DFT results

Compound & Symmetry & System & Functional & Electron affinity (EA) [eV] \\
\hline
GaAl2P3 & P3m1 & (11-20) surface, 3.9 Å film & DFT-PBE & 3.78 \\